Simulation summary

Formula	Theory	Remark	Fragmentation energy at 0 K [eV]
gas-phase dissociation B(OMe)3⁺ → B(OMe)2⁺ + OCH3	ωB97M-V//ωB97X-D3(BJ)	not checked against measurements	1.65
fragmentation pathway [TaF4Cl]⁺ → TaF4 + [Cl]⁺ (gas phase)	ωB97M-V//ωB97X-D3(BJ)	not checked against measurements	5.91